Simulation summary

GGA-PBE gives orthorhombic CaPbSn₂O₆ [#38] (at 2 gigapascals) a longest distance from Pb to its first shell of neighbours of 2.721 Å and a change in volume of -1.567 %.

r²SCAN gives orthorhombic AgCo₂AsO₄ [#31] a net moment of 0.00 μB/atom.

GGA-PBE gives TaMnC [I-4m2] (remark: not the ground state) a density of states within about 0.2 eV of the Fermi level of 0.553 states/eV per atom, a spin polarisation near the Fermi level of -35.15 % and a largest spin moment on one atom of 2.055 μB.

HSEsol gives orthorhombic ordered AlP₀.₄As₀.₆ [#44] (keeping the Ga₅P₂As₃ lattice) a calculated band gap of 2.00 eV.

WC gives trigonal In₂GaN₂Sb [#156] an energy of formation of -0.09 eV/atom.

DFT-LDA predicts that trigonal Co₂Pd [#164] ((0001) biaxial strain, ε = -1.5%) has a net moment of 1.19 μB/atom.

GGA-PBE gives CdHg4S5 [I-4m2] (remark: without LO-TO splitting) a top optical phonon of 257 cm-1.

GGA-PBEsol gives hexagonal TaNbIn₂Se₄ [#187] (at 4.5 gigapascals) a density of states within about 0.4 eV of the Fermi level of 0.337 states/eV per atom.